DFT results

HSE gives BaIrGa2 (R-3m) (remark: doubtful: it includes the strain energy of another functional's geometry) a formation energy of -0.57 eV per atom. GGA-PBEsol predicts that Ba2IrPtGe (P4/nmm) has a formation energy of -0.61 eV per atom. r²SCAN predicts that BaSrMgS2I2 (I4mm) has a formation energy of -2.09 eV per atom. r²SCAN predicts that Pb5SSe3Te (Cm) has a formation energy of -0.64 eV per atom.